r²SCAN run on beta-silicon nitride, H in an interstitial position complexed with O in an interstitial position, total magnetic moment 0 μB for q = +1 and 1 μB for q = 0 (remark: one charge is never the lowest (negative U); such values missed their lab check) finished: effective vibrational quantum ħΩ at charge +1 along the generalized coordinate Q between charge states +1 and 0 = 88 meV, reorganisation energy λ for q = 0, starting at the q = +1 equilibrium geometry = 3.86 eV, S_HR in charge state 0, from the geometry of charge state +1 = 61, effective vibrational quantum ħΩ at charge 0 along the generalized coordinate Q between charge states +1 and 0 = 61 meV
r²SCAN run on wurtzite aluminum nitride (P63mc), Zn incorporated on the Al sublattice, total magnetic moment 2 μB for q = +1 and 1 μB for q = 0 (remark: one charge would lose its carrier to a band; such values missed their lab check) finished: effective vibrational quantum ħΩ at charge +1 along the generalized coordinate Q between charge states +1 and 0 = 39 meV, reorganisation energy λ for q = 0, starting at the q = +1 equilibrium geometry = 0.38 eV, S_HR in charge state 0, from the geometry of charge state +1 = 5.5, effective vibrational quantum ħΩ at charge 0 along the generalized coordinate Q between charge states +1 and 0 = 48 meV, photoluminescence linewidth at 0 K for recombination of a conduction-band electron with the defect in charge state +1 = 0.41 eV
HSE06 run on monoclinic zirconium dioxide (P21/c), Co incorporated on the Zr sublattice, total magnetic moment 4 μB for q = +1 and 5 μB for q = 0 (remark: the same atoms are lower as another defect; the spin is unsure; such values missed their lab check) finished: effective vibrational quantum ħΩ at charge +1 along the generalized coordinate Q between charge states +1 and 0 = 38 meV, reorganisation energy λ for q = 0, starting at the q = +1 equilibrium geometry = 1.15 eV, S_HR in charge state 0, from the geometry of charge state +1 = 25, effective vibrational quantum ħΩ at charge 0 along the generalized coordinate Q between charge states +1 and 0 = 40 meV, photoluminescence linewidth at 0 K for recombination of a conduction-band electron with the defect in charge state +1 = 0.61 eV
r²SCAN run on alpha-quartz SiO2 (P3221), Au on Si's site, net spin 2 μB at charge +1 and 1 μB at charge 0 (remark: one vibration describes it poorly; such values missed their lab check) finished: effective vibrational quantum ħΩ at charge +1 along the generalized coordinate Q between charge states +1 and 0 = 15 meV, S_HR in charge state 0, from the geometry of charge state +1 = 22, effective vibrational quantum ħΩ at charge 0 along the generalized coordinate Q between charge states +1 and 0 = 19 meV
HISS run on baddeleyite-type hafnia, La incorporated on the Hf sublattice, total magnetic moment 3 μB for q = +2 and 2 μB for q = +1 (remark: the same atoms are lower as another defect; such values missed their lab check) finished: effective vibrational quantum ħΩ at charge +2 along the generalized coordinate Q between charge states +2 and +1 = 26 meV, reorganisation energy λ for q = +1, starting at the q = +2 equilibrium geometry = 1.48 eV, S_HR in charge state +1, from the geometry of charge state +2 = 46, effective vibrational quantum ħΩ at charge +1 along the generalized coordinate Q between charge states +2 and +1 = 28 meV, photoluminescence linewidth at 0 K for recombination of a conduction-band electron with the defect in charge state +2 = 0.55 eV
r²SCAN run on zinc-blende InP (F-43m), vacancy of P, net spin 1 μB at charge +2 and 0 μB at charge +1 (remark: one charge is never the lowest (negative U); one vibration describes it poorly; one charge would lose its carrier to a band; such values missed their lab check) finished: effective vibrational quantum ħΩ at charge +2 along the generalized coordinate Q between charge states +2 and +1 = 6 meV, S_HR in charge state +1, from the geometry of charge state +2 = 63, effective vibrational quantum ħΩ at charge +1 along the generalized coordinate Q between charge states +2 and +1 = 9 meV, photoluminescence linewidth at 0 K for recombination of a conduction-band electron with the defect in charge state +2 = 0.14 eV
HSE06 run on InGaZnO4 (IGZO) (P2/m), indium–oxygen divacancy, ordered-cation model, In site coordinated by 6 O at 2.19 Å on average and O site by 3 In and 1 Zn at 2.12 Å on average, total magnetization 1 μB (q = +2) and 2 μB (q = +1), q = +2 in a metastable geometry (remark: may be a broken-symmetry spin state; one charge is never the lowest (negative U); one charge would lose its carrier to a band; such values missed their lab check) finished: effective vibrational quantum ħΩ at charge +2 along the generalized coordinate Q between charge states +2 and +1 = 24 meV, reorganisation energy λ for q = +1, starting at the q = +2 equilibrium geometry = 1.06 eV, S_HR in charge state +1, from the geometry of charge state +2 = 28, effective vibrational quantum ħΩ at charge +1 along the generalized coordinate Q between charge states +2 and +1 = 32 meV, photoluminescence linewidth at 0 K for recombination of a conduction-band electron with the defect in charge state +2 = 0.52 eV
r²SCAN run on diamond cubic silicon (Fd-3m), substitutional N, total magnetic moment 0 μB for q = +1 and 1 μB for q = 0 (remark: such values missed their lab check) finished: effective vibrational quantum ħΩ at charge +1 along the generalized coordinate Q between charge states +1 and 0 = 34 meV, reorganisation energy λ for q = 0, starting at the q = +1 equilibrium geometry = 0.26 eV, S_HR in charge state 0, from the geometry of charge state +1 = 13, effective vibrational quantum ħΩ at charge 0 along the generalized coordinate Q between charge states +1 and 0 = 21 meV
HISS run on zinc-blende GeSi, Y incorporated on the Si sublattice, ordered-alloy cell, N↑ − N↓ equivalent to 0 μB with defect charge +1 and 1 μB with defect charge 0 (remark: one vibration describes it poorly; such values missed their lab check) finished: effective vibrational quantum ħΩ at charge +1 along the generalized coordinate Q between charge states +1 and 0 = 9 meV, S_HR in charge state 0, from the geometry of charge state +1 = 29, effective vibrational quantum ħΩ at charge 0 along the generalized coordinate Q between charge states +1 and 0 = 7 meV, photoluminescence linewidth at 0 K for recombination of a conduction-band electron with the defect in charge state +1 = 0.04 eV
DD-r2SCAN run on beta-gallium(III) oxide, O vacancy complexed with H in an interstitial position, at the O site with 3 Ga neighbors (average distance 1.91 Å), spin moment 1 μB in the +2 charge state and 0 μB in the +1 charge state, with the +2 charge state in a metastable structure (remark: one charge is never the lowest (negative U); the pair isn't bound at some charges; such values missed their lab check) finished: effective vibrational quantum ħΩ at charge +2 along the generalized coordinate Q between charge states +2 and +1 = 33 meV, reorganisation energy λ for q = +1, starting at the q = +2 equilibrium geometry = 1.52 eV, S_HR in charge state +1, from the geometry of charge state +2 = 36, effective vibrational quantum ħΩ at charge +1 along the generalized coordinate Q between charge states +2 and +1 = 38 meV, photoluminescence linewidth at 0 K for recombination of a conduction-band electron with the defect in charge state +2 = 0.63 eV
r²SCAN run on diamond-cubic Ge (Fd-3m), N on Ge's site, net spin 1 μB at charge 0 and 0 μB at charge -1, in a metastable form at charge 0 (remark: such values missed their lab check) finished: effective vibrational quantum ħΩ at charge 0 along the generalized coordinate Q between charge states 0 and -1 = 15 meV, reorganisation energy λ for q = -1, starting at the q = 0 equilibrium geometry = 0.18 eV, S_HR in charge state -1, from the geometry of charge state 0 = 11, effective vibrational quantum ħΩ at charge -1 along the generalized coordinate Q between charge states 0 and -1 = 16 meV
r²SCAN run on cubic gallium(III) arsenide, Ga vacancy, total magnetic moment 3 μB for q = 0 and 2 μB for q = -1 (remark: the spin is unsure; such values missed their lab check) finished: effective vibrational quantum ħΩ at charge 0 along the generalized coordinate Q between charge states 0 and -1 = 11 meV, reorganisation energy λ for q = -1, starting at the q = 0 equilibrium geometry = 0.23 eV, S_HR in charge state -1, from the geometry of charge state 0 = 17, effective vibrational quantum ħΩ at charge -1 along the generalized coordinate Q between charge states 0 and -1 = 13 meV
r²SCAN run on c-indium(III) oxide, S incorporated on the O sublattice, total magnetic moment 0 μB for q = +2 and 1 μB for q = +1 (remark: one charge is never the lowest (negative U); such values missed their lab check) finished: effective vibrational quantum ħΩ at charge +2 along the generalized coordinate Q between charge states +2 and +1 = 43 meV, effective vibrational quantum ħΩ at charge +1 along the generalized coordinate Q between charge states +2 and +1 = 21 meV
r²SCAN run on wurtzite ZnO (P63mc), vacancy of O, net spin 1 μB at charge +1 and 0 μB at charge 0 (remark: one charge is never the lowest (negative U); such values missed their lab check) finished: effective vibrational quantum ħΩ at charge +1 along the generalized coordinate Q between charge states +1 and 0 = 12 meV, reorganisation energy λ for q = 0, starting at the q = +1 equilibrium geometry = 1.00 eV, S_HR in charge state 0, from the geometry of charge state +1 = 44, effective vibrational quantum ħΩ at charge 0 along the generalized coordinate Q between charge states +1 and 0 = 19 meV
r²SCAN run on HfZrO4 (HZO) (Pc), Co incorporated on the Hf sublattice, net spin moment: 2 μB for charge +1, 3 μB for charge 0, metastable defect configuration for charge 0 (remark: the same atoms are lower as another defect; a lower electronic state was found; such values missed their lab check) finished: effective vibrational quantum ħΩ at charge +1 along the generalized coordinate Q between charge states +1 and 0 = 32 meV, reorganisation energy λ for q = 0, starting at the q = +1 equilibrium geometry = 1.09 eV, S_HR in charge state 0, from the geometry of charge state +1 = 35, effective vibrational quantum ħΩ at charge 0 along the generalized coordinate Q between charge states +1 and 0 = 26 meV, photoluminescence linewidth at 0 K for recombination of a conduction-band electron with the defect in charge state +1 = 0.50 eV
r²SCAN run on hexagonal lanthana (P-3m1), Zn incorporated on the La sublattice, total magnetic moment 3 μB for q = +2 and 2 μB for q = +1 (remark: the same atoms are lower as another defect; the spin is unsure; one charge would lose its carrier to a band; one vibration describes it poorly; such values missed their lab check) finished: effective vibrational quantum ħΩ at charge +2 along the generalized coordinate Q between charge states +2 and +1 = 17 meV, S_HR in charge state +1, from the geometry of charge state +2 = 23, effective vibrational quantum ħΩ at charge +1 along the generalized coordinate Q between charge states +2 and +1 = 22 meV